Mn2Rh4AlSi [P4/mmm] / GGA-PBE / total magnetic moment per atom 1.13 μB/atom
C3H3N3Cl4 [P1] / r2SCAN+D4 / total magnetic moment per atom 0.00 μB/atom